Computed values

Q: What does r2SCAN+rVV10 give for the reaction B(CH3)3(g) → B(CH3)2* + CH3* (dissociative adsorption; the two halves go to the two atoms of one dimer) at whichever two nearby dimer atoms give the lowest path (bare Si and bare Si) on clean silicon (001) surface with the 2×1 reconstruction (2.36 nm² supercell)?
A: The TS bond length of the new B-Si bond is 2.19 Å, the TS bond length of the new C-Si bond is 2.30 Å and the TS bond length of the scissile B-C bond is 1.68 Å.